Task: estimate the r2SCAN+SOC result for V4Fe3Ru [P4/mmm].
Answer: magnetic anisotropy energy density -0.072 MJ/m³ and MAE -0.0065 meV per magnetic atom

Q: What does r2SCAN with HSE06 band edges give for the point defect Cl_{O} in hexagonal barium titanate [P63/mmc] (Wyckoff position 6h (0.52, 0.04, 0.25), at the chemical potential limit most favourable to the defect) (remark: further charges may be stable; The perfect crystal gains by a distortion that a defect or a carrier set off in another calculation, so it is probably unstable at 0 K, and these numbers are for the undistorted form)?
A: The E_form (EF at midgap) is -0.02 eV.

Task: estimate the HSE06+SOC result for free carriers (electrons) in monoclinic GeSiS3 [P21/c].
Answer: Seebeck coefficient α for a doping density of 1e+21/cm³ at 300 K -19 uV/K

Q: What does GW (G0W0 from HSE06) give for orthorhombic ZnCd2O3 [Imm2]?
A: The calculated minimum vertical gap between the valence and conduction bands is 2.05 eV, the calculated Eg^SOC is 2.04 eV and the calculated spin-orbit-corrected direct band-gap energy is 2.04 eV.

Q: What does r2SCAN+SOC give for electrons in Nb2PdS6 [C2/m] (remark: The undoped crystal's own electrons and holes change the coefficient by 10 μV/K or more up to 10²¹ per cm³ at 300 K, up to 10²¹ at 600 K and up to 10²¹ at 900 K, and the second set's often at heavier doping and lower temperature too. Those values hang on the overlap, and on giving electrons and holes the same relaxation time. r2SCAN can close a real gap. HSE06 gives these bands a gap of 0.01 eV)?
A: The Seebeck coefficient α for a doping density of 1e+21/cm³ at 300 K is -7 uV/K.

Q: What does hybrid DFT (HSE06) give for Cr on Al's site in amorphous Zr2Al2O7 (remark: this method missed its lab check; a learned potential made the glass)?
A: The standard deviation of the vertical +2 → +1 trap level above the valence band edge, taken over sites is 0.22 eV, the standard deviation of the vertical +1 → 0 trap level above the valence band edge, taken over sites is 0.39 eV, the standard deviation of the vertical 0 → +1 trap level above the valence band edge, taken over sites is 0.36 eV, the standard deviation of the vertical 0 → -1 trap level above the valence band edge, taken over sites is 0.38 eV and the standard deviation of the vertical -1 → 0 trap level above the valence band edge, taken over sites is 0.36 eV.

Task: estimate the DFT (r2SCAN) result for hexagonal Al14Fe3Y2 [P63/mmc].
Answer: average QTAIM charge of Fe -4.76 e and average QTAIM charge of Al 0.80 e

Task: estimate the DD-RSH-CAM result for F on Bi's site in Ca2BiF [P21/c] (remark: further charges may be stable).
Answer: transition level ε(2+/+) measured from the VBM 0.72 eV, transition level ε(2+/+) measured down from the CBM 1.03 eV, transition level ε(+/0) measured from the VBM 1.28 eV and donor ionization energy (+/0) 0.47 eV

Task: estimate the r2SCAN+rVV10 result for triclinic AuS3Br [P1].
Answer: electric field gradient Vzz at Au -41.9 ×10²¹ V/m², EFG asymmetry parameter η at the Au site 0.21, magnitude of the Au quadrupole coupling constant 554 MHz and Au NQR frequency ν_NQR (highest line) 279 MHz

Q: What does DFT (r2SCAN) give for orthorhombic AuCaSrSi3 [Fmmm]?
A: The electric field gradient Vzz at Au is 39.5 ×10²¹ V/m², the EFG asymmetry parameter η at the Au site is 0.04, the magnitude of the Au quadrupole coupling constant is 523 MHz and the Au NQR frequency ν_NQR (highest line) is 262 MHz.

Task: estimate the r2SCAN+SOC result for orthorhombic Al2IrCr2B2 [Cmmm].
Answer: m_orb(Ir) for M ∥ b 0.001 μ_B and orbital contribution to the Ir magnetic moment with spins oriented along the c axis 0.002 μ_B

Q: What does DFT (r2SCAN) give for rhombohedral germanium triphosphide (GeP3) [R-3m]?
A: The ΔE_hull is 50 meV atom⁻¹.

Q: What does DFT (r2SCAN) give for triclinic GaPO3S [P1] (calculated at 300 K)?
A: The phonon thermal conductivity (κph) is 9.5 W/m-K, the isotopically pure lattice thermal conductivity is 9.6 W/m-K, the lattice thermal conductivity at a grain size of 100 nm is 5.8 W/m-K, the lattice heat diffusivity is 5.6 mm²/s and the heat-capacity-weighted anharmonic phonon linewidth as a percentage of frequency is 1.4.

Q: What does r2SCAN with HSE06 band edges give for the point defect V_{O} in monoclinic NbInSr2O6 [P21/c] (Wyckoff position 4e at (0.26, 0.73, 0.46))?
A: The number of unpaired electrons per defect of charge -2 is 2.

Q: What does DFT (r2SCAN) give for tetragonal Al4IrLaSi2 [P4/mmm]?
A: The electric field gradient Vzz at Si is 0.59 ×10²¹ V/m².

Q: What does DFT (r2SCAN) give for iridium-193 Mössbauer spectra of orthorhombic Ga2CuIr [Cmme]?
A: The Ir quadrupole splitting is -1.19 mm/s, the electric field gradient Vzz at Ir is -7.69 ×10²¹ V/m² and the EFG asymmetry parameter η at the Ir site is 0.06.

Task: estimate the DFT (r2SCAN) result for orthorhombic AgPtPd2 [Cmmm].
Answer: EFG asymmetry parameter η at the Pd site 0.13, electric field gradient Vzz at Pt -4.17 ×10²¹ V/m² and EFG asymmetry parameter η at the Pt site 0.68

Task: estimate the r2SCAN+U result for hexagonal ScMn2Ba3O9 [P63/mmc].
Answer: electric field gradient Vzz at Mn -0.26 ×10²¹ V/m², EFG asymmetry parameter η at the Mn site 0.00, magnitude of the Mn quadrupole coupling constant 2.05 MHz and Mn NQR frequency ν_NQR (highest line) 0.616 MHz

Task: estimate the HSE06+SOC result for electrons in Ti2InC [P63/mmc].
Answer: Seebeck coefficient α for a doping density of 1e+18/cm³ at 300 K 8 uV/K, Seebeck coefficient α for a doping density of 1e+19/cm³ at 300 K 8 uV/K and Seebeck coefficient α for a doping density of 1e+20/cm³ at 300 K 8 uV/K

Task: estimate the DFT (r2SCAN) result for Na3MnH6 [Fm-3m].
Answer: ΔE_hull 14 meV atom⁻¹, atomization energy per atom 2.24 eV atom⁻¹ and crystal density 2.03 g/cm^3

Task: estimate the DFT (r2SCAN) result for the neutral point defect V_{Ag} in tetragonal AgPd4Sc5 [P4/mmm] (Ag-rich conditions) (remark: ends as Pd on Ag's site beside a vacancy of Pd).
Answer: formation energy 0.97 eV

Q: What does r2SCAN+SOC give for tetragonal manganese thiogallate (MnGa2S4) [I-42m]?
A: The μ_orb of Mn (spins ∥ [110]) is 0.006 μ_B and the μ_orb of Mn (spins ∥ [1 −1 0]) is 0.006 μ_B.

Task: estimate the DFT (r2SCAN) result for V2CrNiIr2Al2 [P-4m2].
Answer: spin-wave stiffness constant D 2620 meV Å² and exchange stiffness coefficient 11 pJ/m

Task: estimate the r2SCAN with HSE06 band edges result for Gd on Ga's site in β-Ga2O3 [C2/m] (site 4i at 0.34 0 0.19, in the growth that favours it most).
Answer: defect formation energy of the 0 charge state for EF at the valence band edge 1.71 eV

Task: estimate the r2SCAN+rVV10 result for La6PtCl11 [C2/m].
Answer: ΔHf -2.52 eV atom⁻¹

Q: What does DFT (r2SCAN) give for hexagonal Al3Au2IrZr3 [P-62m]?
A: The magnitude of the Ir quadrupole coupling constant is 263 MHz, the Ir NQR frequency ν_NQR (highest line) is 131 MHz, the electric field gradient Vzz at Au is -8.73 ×10²¹ V/m², the EFG asymmetry parameter η at the Au site is 0.00, the magnitude of the Au quadrupole coupling constant is 116 MHz and the Au NQR frequency ν_NQR (highest line) is 57.8 MHz.

Task: estimate the DFT (r2SCAN) result for AlGaN2(000-1) with an Er3Si5 overlayer.
Answer: γ_int 0.73 J m-2

Task: estimate the r2SCAN+SOC result for tetragonal CuRhFe2 [P4/mmm].
Answer: orbital contribution to the Fe magnetic moment with spins oriented along the c axis 0.061 μ_B, orbital contribution to the Rh magnetic moment with spins oriented along the c axis 0.057 μ_B, orbital contribution to the Cu magnetic moment with spins oriented along the c axis 0.008 μ_B, orbital moment per Fe atom (M ∥ a) 0.054 μ_B and orbital moment per Rh atom (M ∥ a) 0.051 μ_B

Task: estimate the r2SCAN+rVV10 result for monoclinic Ag3SbSe2S2 [C2].
Answer: √⟨u²⟩ per Cartesian component for Ag at 0 K 0.055 Å, √⟨u²⟩ per Cartesian component for Sb at 0 K 0.040 Å, √⟨u²⟩ per Cartesian component for Se at 0 K 0.049 Å and √⟨u²⟩ per Cartesian component for S at 0 K 0.056 Å

Task: estimate the r2SCAN with HSE06 band edges result for Au3Zn on In2AsP(001) (remark: this method failed its lab check).
Answer: Schottky barrier Φn 0.05 eV

Q: What does DD-RSH-CAM give for the point defect Sb_{Ga} in 2H-gallium antimonide (remark: further charges may be stable)?
A: The transition level ε(2+/+) measured from the VBM is 0.24 eV, the transition level ε(2+/+) measured down from the CBM is 0.52 eV, the transition level ε(+/0) measured from the VBM is 0.30 eV and the donor ionization energy (+/0) is 0.46 eV.

Q: What does DFT (r2SCAN) give for iridium-193 Mössbauer spectra of orthorhombic IrNiFeTi [Pmmm]?
A: The Ir quadrupole splitting is -2.06 mm/s, the electric field gradient Vzz at Ir is -13.3 ×10²¹ V/m² and the EFG asymmetry parameter η at the Ir site is 0.13.